First-principles data

| Formula | Symmetry | System | Theory | Remark | Result |
|---|---|---|---|---|---|
| ordered K0.75Li0.25Ge | Pnma | - | DFT-HSE06 | - | calculated E_g^dir 1.70 eV; calculated E_g^SOC 1.70 eV |
| SrAl2O4 | P63 | - | DFT-r2SCAN | - | bulk elastic modulus 88 GPa |
| VPdAu | Pmmn | - | DFT-r2SCAN | - | crystal density 12.66 g/cm^3; cohesive energy per atom 4.30 eV atom⁻¹; N(E_F) 0.366 per eV per atom |
| SrMnN2 | P21 | - | DFT-r2SCAN | not an altermagnet | spin polarisation of the current along its most favourable direction 0.00 %; largest altermagnetic band splitting 0.00 eV; mean altermagnetic spin-splitting energy ⟨ΔE⟩ 0.000 eV |
| Cu2HgO3 | C2/c | - | DFT-r2SCAN | - | max. atomic moment 0.59 μ_B; saturation magnetisation μ_0M_s 0.00 T; energy gain of the FM state over the most stable alternative spin configuration -28.3 meV per magnetic atom |
| Pb3YbSn2S8 | P1 | - | r2SCAN+rVV10 | - | volume per atom 26 Å3/atom |
| YGa3N4 | Pmn21 | - | DFT-r2SCAN | - | crystal density 6.14 g/cm^3; energy relative to the most stable decomposition products 188 meV per atom; cohesive energy per atom 4.77 eV atom⁻¹ |
| TaMn2Fe6 | R-3 | (2-1-13)-oriented surface | DFT-r2SCAN | - | specific surface energy 2.2 J/m^2 |